{"compound": "HF/Ge(100) at a coverage of 6.3 HF per nm² (starting from the clean p(2×2) buckled-dimer surface)", "system": "recoil ejection of HF from the surface, single-trajectory MD, 1.415 eV outward-normal recoil of the intact HF, which has no covalent bonds to the surface and F outermost, 1.28 nm² cell, 0 K", "method": "r2SCAN molecular dynamics", "remark": "may be off, as the trajectory didn't conserve energy well", "rise of the HF (at 14.8 fs) [Å]": 0.530, "rise of the HF (at 29.8 fs) [Å]": 1.01, "rise of the HF (at 47.8 fs) [Å]": 1.54, "rise of the HF (at 65.8 fs) [Å]": 2.01, "rise of the HF (at 86.8 fs) [Å]": 2.50, "rise of the HF (at 110.8 fs) [Å]": 3.02}